DFT results

Formula  Case  Theory  Remark  Result
the reaction OCHCH2CO* + O* → OCCH2CO* + OH* on Ir(100)  -  r2SCAN+rVV10//rev-vdW-DF2  not checked against measurements  reaction energy (each species adsorbed separately) -0.68 eV
bond-breaking step CH₃CH₂I* → CH₃CHI* + H* on iodine-precovered ruthenium (0001), 4.9 I nm⁻²  supercell area of 1.02 nm²  r2SCAN+rVV10//rev-vdW-DF2  not checked against measurements  reaction energy (each species adsorbed separately) 0.35 eV
AlH(CH₃)₂* → AlH(CH₃)* + CH₃* over NiAl(110) terminated by Al and Ni, PF₃ precoverage 3.2 nm⁻²  supercell area of 0.94 nm²  r2SCAN+rVV10//rev-vdW-DF2  this method puts whole depositions too far uphill  reaction energy (each species adsorbed separately) -0.21 eV
otherwise hydrogen-covered germanium (110) surface  reaction CH3* + H* → CH4(g) (recombinative desorption) at two top atoms that face each other across a trough (Ge-CH3 and Sn-H), 1.36 nm² supercell  rev-vdW-DF2//r2SCAN+rVV10  not checked against measurements  reaction energy (to the separated products) 0.48 eV; reaction energy (to the adsorbed products, before desorption) 0.37 eV; desorption energy of the gaseous product 0.11 eV
non-crystalline SiO₂ with 1 mol of OH per 6 mol of Si (simulation cell Si₃₆O₇₅H₆)  reaction Si-OH + CH3OH → Si-OCH3 + H2O of one molecule with one Si-OH bond, at one 1.62 Å bond selected for low product energy, attacked Si coordinated by 4 O, leaving O by 1 H and 1 Si, Si–O–H angle 115°  r2SCAN+rVV10  this method missed its lab check on reaction energies; the glass is a bond-switching model  reaction energy (from the free gas and the empty glass, with the by-product removed to the gas, negative if favourable) -0.18 eV
clean monoclinic WO₃(001) surface  etch step COF2(g) → COF (on 1 O) + F (on 1 W) (COF2 breaking its C-F bond), 1.08 nm² supercell  HSE06-D3(BJ)//r2SCAN+rVV10  not checked against measurements  reaction energy (from the separated reactants to the product) -0.21 eV
F-terminated 4H-SiC(000-1), one F per top C atom  etch step (*Si)3CF + F(g) → (*Si)2CF2 + *Si• (F• breaking the C-Si back bond, from the C side), 0.98 nm² supercell  HSE06-D3(BJ)//r2SCAN+rVV10  not checked against measurements; a ligand bridges two atoms, which the equation doesn't show; on the hexagonally stacked one of this polytype's two terraces  reaction energy (from the separated reactants to the product) 0.07 eV
phosphosilicate glass with one P to eight Si (modelled as Si32P4O74)  reaction P-O + H2S → P-SH + H-O of one molecule with one P-O bond, at one 1.56 Å bond picked as typical, with the attacked P bonded to 4 O, and the leaving O to 1 P and 1 Si at an angle of 153° to the bond  rev-vdW-DF2 on r2SCAN+rVV10 geometries  the same calculation in r2SCAN+rVV10 missed its lab check on reaction energies; the glass is a bond-switching model  reaction energy (from the free gas and the empty glass, negative if favourable) 0.72 eV
fragmentation of adsorbed Si₃H₈ into adsorbed SiH₃SiH₂SiH₂ and one hydrogen adatom on the Si-terminated (111) face of C54 TiSi₂ precovered with iodine at an areal density of 5.9 atoms/nm²  supercell area of 1.36 nm²  RPBE//rev-vdW-DF2  not checked against measurements; it may split as it lands; the surface itself rearranges; an adsorbed state may be short-lived; the layer has a lower arrangement that the search missed  reaction energy (each species adsorbed separately) 0.55 eV
pristine bixbyite Y₂O₃(111) surface  ligand transfer O* + COF2 → O-COF* + F*, which hands F to a top Y atom (originally bonded to 5 O), 1.94 nm² supercell  HSE06-D3(BJ)//r2SCAN+rVV10  not checked against measurements; a halogen has also taken the site of a surface O; the ligand ends on another atom  reaction energy (from the separated reactants to the product, at the best site found) -4.12 eV
the reaction CCHCCCHCHCC* → CHCCCHCHCC* + C* on Rh(100)  -  RPBE//rev-vdW-DF2  not checked against measurements  reaction energy (each species adsorbed separately) -0.35 eV
clean InN(0001)-2×2 with In adatoms  reaction Ga(CH3)3(g) → Ga(CH3)2* + CH3* (dissociative adsorption; Ga(CH3)2 goes to the In adatom and CH3 to the In rest atom) at an adatom and the nearest rest atom (bare In and bare In), 1.30 nm² cell  HSE06-D3(BJ)//r2SCAN+rVV10  not checked against measurements  reaction energy (from the separated reactants to the product) -1.44 eV
reaction Pt(Cp)* → Pt(cyclo[CCHCHCHCH])* + H* on Pt(111)  -  rev-vdW-DF2  this method puts whole depositions too far uphill; an adsorbate's ring lies on the surface, and has nearly left its metal  reaction energy (each species adsorbed separately) 0.18 eV
Si0.5Ge0.5(100)-(2×1), with one H on each dimer atom  etch step (*Ge)(*Si)GeH2 + H(g) → (*Si)GeH3 + *Ge• (H• breaking the Ge-Ge back bond; once the site has reacted with 1 H2), at a site with one Ge that starts bonded to H at 1.53, H at 1.54, Si at 2.39 and Ge at 2.43 Å, whose 2.43 Å bond breaks, 1.22 nm² cell  r2SCAN+rVV10  not checked against measurements; one random arrangement of the alloy  reaction energy (from the separated reactants to the product) -1.01 eV
amorphous SiC:H with a hydrogen content of 42 at.% (simulation cell Si₄₀C₄₄H₆₀)  reaction Si-C + HBr → Si-Br + H-C of one molecule with one Si-C bond, at one 1.88 Å bond picked as typical, with the attacked Si bonded to 3 C and 1 Si, and the leaving C to 2 H and 2 Si at angles of 101°, 113° and 116° to the bond  PBE0-D3(BJ) on r2SCAN+rVV10 geometries  the same calculation in r2SCAN+rVV10 missed its lab check on reaction energies; the glass is a bond-switching model  reaction energy (from the free gas and the empty glass, negative if favourable) 0.10 eV
the reaction CHOH* → COH* + H* on Si-terminated HfSi(210) (axes b < c < a)  -  r2SCAN+rVV10//rev-vdW-DF2  not checked against measurements  reaction energy (each species adsorbed separately) 0.51 eV
the reaction Al(CH3)3* → Al(CH3)2* + CH3* on Al/Sc-terminated Al3Sc(111) precovered with 2.5 Me-amd per nm²  2.03 nm² cell, Me-amd: N,N'-dimethylacetamidinate  rev-vdW-DF2  this method puts whole depositions too far uphill; the layer rearranges into a higher form than its reference, and a lower one may exist  reaction energy (each species adsorbed separately) -0.25 eV
reaction tmeda* → CH3N(CH3)CH2CH2* + N(CH3)2* on Al-terminated Ni2Al3(10-11)  tmeda: tetramethylethylenediamine  optB88-vdW//rev-vdW-DF2  not checked against measurements  reaction energy (each species adsorbed separately) -2.02 eV
iodine loss from adsorbed SiI₃ (SiI₃* → SiI₂* + I*) on the Ni/Si-terminated NiSi(010) slab with bulk axes b < a < c  -  optB88-vdW//rev-vdW-DF2  not checked against measurements; an adsorbate has partly split  reaction energy (each species adsorbed separately) -0.67 eV
SiO₂(101) surface in the α-cristobalite phase with a silanol number of 4.9 OH/nm² (single silanols)  etch step (*NH)SiF2(CH3) + HF(g) + NH3(g) → *NH2 + NH3(g) + SiF3(CH3)(g) (HF breaking the last Si-N back bond, with NH3 as the proton's relay), cell area 1.63 nm²  HSE06-D3(BJ)//r2SCAN+rVV10 with a ωB97M-V cluster correction  not checked against measurements  reaction energy (from the separated reactants to the separated products) -0.42 eV; reaction energy (from the separated reactants to the adsorbed products, before desorption) -1.24 eV
SiHN(C(CH₃)(NCH₃))(CH₃)* → Me-amd* + SiH* on the Co/Si-terminated CoSi₂(110) surface  Me-amd: N,N'-dimethylacetamidinate  r2SCAN+rVV10//rev-vdW-DF2  not checked against measurements  reaction energy (each species adsorbed separately) -0.79 eV
the reaction Mo(NH2)(PF3)2* → Mo(NH)(PF3)2* + H* on Mo/N-terminated β-Mo2N(001)  -  optB88-vdW//rev-vdW-DF2  this method puts whole depositions too far uphill  reaction energy (each species adsorbed separately) 0.10 eV
reaction Cu(hfac)(cod)* → Cu(CF3C(O)CC(CF3)O)(cod)* + H* on Al/Cu-terminated θ-CuAl2(101)  cod: 1,5-cyclooctadiene, hfac: hexafluoroacetylacetonate  r2SCAN+rVV10//rev-vdW-DF2  this method puts whole depositions too far uphill  reaction energy (each species adsorbed separately) 0.84 eV
reaction Ti(CH3)2(Cp)* → Ti(CH3)2* + (Cp)* on Si/Ti-terminated Ti5Si3(0001)  -  RPBE//rev-vdW-DF2  this method puts whole depositions too far uphill; the program warned about an electronic state  reaction energy (each species adsorbed separately) -0.20 eV